{"formula": "AuNCO", "sg": "Cmcm", "xc": "r²SCAN", "remark": "doubtful: two programs disagree under PBEsol", "atomic volume [Å³/atom]": 16.1}
{"formula": "hexagonal vanadium diboride", "xc": "r²SCAN", "room-temperature resistivity [μΩ-cm]": 8.0, "measured": "resistivity = 16 μΩ cm (AlB2 type, 293 K)"}